At the r2SCAN+rVV10 level, I-42m Cu2WS4(001) on I-42d CuBSe2(101) shows an interfacial work of separation of 0.42 J m⁻², a smallest cross-interface atomic separation of 2.29 Å and an interfacial dipole energy of -0.23 eV.
At the r2SCAN+rVV10 level, I4/mmm praseodymium oxytelluride (103) on R-3 Ba2BiSbO6(10-14) shows an interfacial work of separation of 0.94 J m⁻², a smallest cross-interface atomic separation of 2.41 Å and an interfacial dipole energy of 0.66 eV.